1. monoclinic AlCu<sub>4</sub>Zn in C2/m, #12: r²SCAN (remark: metallic, and in good metals electrons carry most of the heat) B/G 3.72, longitudinal wave velocity 5.00 km s⁻¹, v<sub>t</sub> 2.23 km s⁻¹, Debye-averaged speed of sound 2.51 km s⁻¹, Debye temp. 325 K, glass limit of κ<sub>lat</sub> 0.99 W/m-K
2. tetragonal LaPd<sub>8</sub> in I4/mmm, #139: r²SCAN V/N 16.5 A^3/atom
3. orthorhombic Ca<sub>3</sub>Sb<sub>4</sub> in Cmcm, #63: r2SCAN+rVV10 real part of the dielectric function at 633 nm 4.6, imaginary relative permittivity (2nk) at 633 nm 22
4. rhombohedral N<sub>3</sub>PPu<sub>3</sub> in R-3, #148: r²SCAN Pu magnetic moment 3.68 μ_B, P magnetic moment -0.26 μ_B, N magnetic moment -0.27 μ_B
5. tetragonal AlIn<sub>3</sub>Pd<sub>4</sub> in P4/mmm, #123: r²SCAN unscreened free-carrier plasma energy ħω_p 7.33 eV, minimum principal-axis bare plasma energy ħω_p,min 6.79 eV, lowest plasmon frequency 12.17 eV, −ε<sub>1</sub>/ε<sub>2</sub> at 633 nm 0.66, solar absorptance of an opaque sample 30 %, fraction of daylight transmitted by a 10-nm-thick film 46 %
6. monoclinic Cl<sub>6</sub>CoRbRu in C2, #5: r2SCAN+U+rVV10 hull distance 50 meV atom⁻¹, ρ 3.11 g/cc
7. monoclinic Ag<sub>2</sub>CuO<sub>6</sub>Se<sub>2</sub> in C2/m, #12: HSE largest absolute integrated magnetization in any Cu atomic sphere 0.73 μ_B
8. C12H10Cl2HgN2O4 in P-1: r2SCAN+rVV10 mean atoms-in-molecules (AIM) basin volume for N 13.4 Å³, mean atoms-in-molecules (AIM) basin volume for H 5.0 Å³, mean atoms-in-molecules (AIM) basin volume for Hg 19.1 Å³, mean atoms-in-molecules (AIM) basin volume for C 9.3 Å³, mean atoms-in-molecules (AIM) basin volume for O 17.6 Å³, mean atoms-in-molecules (AIM) basin volume for Cl 29.3 Å³